Simulation summary

GFN1-xTB (tight binding) gives Mo3WS8 (Imm2) (remark: doubtful: it relaxed to a cell whose proportions differ from the given one's by over 8%) an average volume per atom of 17.6 Å³ per atom.

PBE gives TaBiCs4Cl12 (R-3m) (ε_biax = +0.5% in the (0001) plane) a directional harmonic mean hole mass ⟨1/mh*⟩⁻¹ of 3.446 mₑ, an energy difference ΔE with respect to the unstrained lattice of 0.064 meV/atom and an average in-plane stress (tensile positive) of 0.053 GPa.

PBE predicts that NbTi (R-3m) (at p = 10 GPa) has an average volume per atom of 16.8 Å³ per atom.

r²SCAN predicts that B2 RuTi (at p = 4.5 GPa) has a mean density of states in a window of roughly ±0.2 eV centred on EF of 0.227 states/eV per atom and a mean Fermi speed of 7.596 10⁵ m/s.

PBE predicts that ZrHfO4 (I41/a) (remark: doubtful: it includes the strain energy of another functional's geometry) has a ΔHf of -3.48 eV atom⁻¹.

r²SCAN predicts that CoTi (Pm-3m) has a net magnetization of 0.45 Bohr magnetons per atom.

PBE+D3(BJ) gives PtTiTe4 (P2/m) (at p = 4 GPa) an average volume per atom of 23.8 Å³ per atom.

r²SCAN predicts that KLaV2O6 (P4/mmm) has a mean density of states in a window of roughly ±0.2 eV centred on EF of 0.239 states/eV per atom and a largest on-site spin moment of 0.831 μB.